When shear displacement of 1/2[110] across the (001) slip plane in cubic tantalum carbide (TaC) (Fm-3m, cubic) is calculated with r²SCAN, the slip vector length is 3.155 Å.